First-principles data

Hf<sub>3</sub>V<sub>2</sub>CN<sub>4</sub> (#156) / r²SCAN / density of states within about 0.2 eV of the Fermi level: 0.329 states/eV per atom / spin polarisation near the Fermi level: 4.77 % / largest spin moment on one atom: 0.528 μB
In<sub>3</sub>AuAs<sub>4</sub> (#121) / PBEsol / density of states within about 0.2 eV of the Fermi level: 0.505 states/eV per atom / elastic constant C11: 56.50 GPa / elastic constant C12: 63.12 GPa / elastic constant C13: 54.62 GPa / elastic constant C33: 78.05 GPa / elastic constant C44: 17.44 GPa
Ta2V2CN (P3m1) / HSE06 / density of states within about 0.2 eV of the Fermi level: 0.325 states/eV per atom
ordered TaSi<sub>0.5</sub>Ge<sub>0.5</sub> (#38) / PBEsol+SOC / density of states within about 0.2 eV of the Fermi level: 0.642 states/eV per atom
MgGa2 (P6/mmm) / r2SCAN-L / density of states within about 0.2 eV of the Fermi level: 0.340 states/eV per atom
PdSi<sub>2</sub> (#225), using the PdAl<sub>2</sub> cell parameters / LAK / density of states within about 0.2 eV of the Fermi level: 0.309 states/eV per atom / mean Fermi velocity: 8.537 10⁵ m/s
Ir<sub>7</sub>Sn (#225) / rVV10 / density of states within about 0.2 eV of the Fermi level: 0.894 states/eV per atom
GeNbSi2C3Sn (Cm, #8), cell parameters taken from GePbSi2C3Sn / r²SCAN / density of states within about 0.2 eV of the Fermi level: 0.465 states/eV per atom
YZr<sub>2</sub>Au (#99) / HISS+SOC / density of states within about 0.2 eV of the Fermi level: 0.539 states/eV per atom / mean Fermi velocity: 4.103 10⁵ m/s
fcc calcium / r²SCAN / density of states within about 0.2 eV of the Fermi level: 1.165 states/eV per atom / mean Fermi velocity: 4.492 10⁵ m/s / Drude plasma energy (mean over directions): 4.626 eV / resistivity times mean free path, ρλ (mean over directions): 12.77 10⁻¹⁶ Ω m²
Nb<sub>3</sub>Pd (#65) / AM05 (remark: doubtful) / density of states within about 0.2 eV of the Fermi level: 0.879 states/eV per atom
CaScCu<sub>2</sub>Al<sub>2</sub> (#164) / PBEsol+SOC / density of states within about 0.2 eV of the Fermi level: 0.491 states/eV per atom
Hf<sub>4</sub>Nb<sub>4</sub>AlIn (#65) / HSE06 / density of states within about 0.2 eV of the Fermi level: 0.732 states/eV per atom
BaNiRhP<sub>2</sub> (#119) / r²SCAN / density of states within about 0.2 eV of the Fermi level: 0.786 states/eV per atom
YCoC<sub>2</sub> (#38) / OFR2 / density of states within about 0.2 eV of the Fermi level: 0.390 states/eV per atom / mean Fermi velocity: 2.282 10⁵ m/s
Cs2CdHgSb2 (P-6m2), on the lattice of Rb2CdHgSb2 / mBEEF / density of states within about 0.2 eV of the Fermi level: 0.039 states/eV per atom
RhPtAl<sub>2</sub> (#65) / r2SCAN+SOC / density of states within about 0.2 eV of the Fermi level: 0.313 states/eV per atom / mean Fermi velocity: 7.190 10⁵ m/s / energy relative to the I4/mmm structure: 15.80 meV/atom
ScLaYAg (#99) / PBEsol / density of states within about 0.2 eV of the Fermi level: 1.425 states/eV per atom / shear modulus (Hill average): 25.33 GPa / Young's modulus (Hill average): 64.34 GPa / elastic constant C11: 77.89 GPa / elastic constant C12: 34.60 GPa / elastic constant C13: 37.03 GPa
Ga<sub>3</sub>Al<sub>2</sub>NSb<sub>4</sub> (#160) / HSE06 / density of states within about 0.2 eV of the Fermi level: 0.089 states/eV per atom
PtRh2 (P-3m1) / r2SCAN+rVV10 / density of states within about 0.2 eV of the Fermi level: 1.523 states/eV per atom / mean Fermi velocity: 4.146 10⁵ m/s
CoAl3 (Cmcm), on the lattice of AgAl3 / BEEF-vdW / density of states within about 0.2 eV of the Fermi level: 0.622 states/eV per atom
Zr2BS (P63/mmc) / rSCAN / density of states within about 0.2 eV of the Fermi level: 0.402 states/eV per atom
NaGaSTe (P-3m1), on the lattice of InGaSTe / r2SCAN+D3(BJ) / density of states within about 0.2 eV of the Fermi level: 0.815 states/eV per atom
Hf<sub>3</sub>Se<sub>2</sub> (#139), uniaxial ε_[110] = +1.5%, ε<sub>⊥</sub> = 0 / optB88-vdW / density of states within about 0.2 eV of the Fermi level: 0.328 states/eV per atom